RhSi (rhodium silicide) in No. 62, dissolved Nb, rich limits set by the pure elements or spontaneous vacancies, ignoring other compounds by RPBE on r2SCAN geometries (remark: the same calculation in r2SCAN missed its lab check; may not be converged with the cell's size; this route is in doubt) -> equilibrium activation energy of diffusion by Rh vacancies, from its most stable site (Rh-rich) 6.08 eV, equilibrium activation energy of diffusion by Rh vacancies, from its most stable site (Si-rich) 3.37 eV